{"formula": "clean RuAl(110) slab", "case": "Ru atom (in C8H10O2Ru; bonded to 6 C, and to 2 Al of the surface) of reacted tricarbonyl(2,3-dimethylbutadiene)ruthenium (split into C8H10O2Ru (on Al and Ru) and CO (on Ru)), adsorbate coverage of 1.00 per nm²", "xc": "PBEsol ΔSCF on r2SCAN+rVV10 geometries", "remark": "not checked against measurements; other products may be lower; less sure for a transition metal in a compound", "core-level Ru 3d5/2 binding-energy shift (relative to Ru bonded to 7 C in gaseous Ru(dmbd)(CO)3, after adding the adsorbate-free surface's work function) [eV]": -2.70}
{"formula": "clean Rh(111)", "case": "Ru atom (in C5H5Ru; bonded to 5 C, and to 3 Rh of the surface) of the adsorbed product of the step RuCp2 → Ru(C5H5)* + C5H5*, adsorbate coverage of 1.01 per nm²", "xc": "PBEsol ΔSCF on r2SCAN+rVV10 geometries", "remark": "not checked against measurements; the product may have lower forms; less sure for a transition metal in a compound", "core-level Ru 3d5/2 binding-energy shift (relative to Ru bonded to 10 C in gaseous RuCp2, after adding the adsorbate-free surface's work function) [eV]": -0.76}
{"formula": "clean Ru(0001)", "case": "Ru atom (bonded to 10 C) of intact adsorbed Ru(EtCp)2, adsorbate coverage of 0.99 per nm²", "xc": "PBEsol ΔSCF on r2SCAN+rVV10 geometries", "remark": "not checked against measurements; at best metastable, as a reacted form is lower; a charge-transfer final state, so the main line may lie higher; less sure for a transition metal in a compound", "core-level Ru 3d5/2 binding-energy shift (relative to Ru bonded to 10 C in gaseous Ru(EtCp)2, after adding the adsorbate-free surface's work function) [eV]": 0.00}
{"formula": "OH-terminated m-HfO2(-111) (terminal OH: 2.3 nm⁻², bridging OH: 2.3 nm⁻²)", "case": "Ru atom (bonded to 10 C) of intact adsorbed RuCp2, adsorbate coverage of 0.76 per nm²", "xc": "HSE06 ΔSCF on r2SCAN+rVV10 geometries", "remark": "not checked against measurements; less sure for a transition metal in a compound", "core-level Ru 3d5/2 binding-energy shift (relative to Ru bonded to 10 C in gaseous RuCp2) [eV]": -0.28}
{"formula": "Ir(111), with a quarter layer of O in fcc hollows (2×2)", "case": "Ru atom (in C14H17Ru; bonded to 10 C) of the adsorbed product of the step Ru(EtCp)2 → C14H17Ru* + H* (Ru(EtCp)2 dissociates at a C-H bond of an ethyl's CH3), coverage 0.98 per nm²", "xc": "PBEsol ΔSCF on r2SCAN+rVV10 geometries", "remark": "not checked against measurements; the product may have lower forms; less sure for a transition metal in a compound", "core-level Ru 3d5/2 binding-energy shift (relative to Ru bonded to 10 C in gaseous Ru(EtCp)2, after adding the adsorbate-free surface's work function) [eV]": 0.14}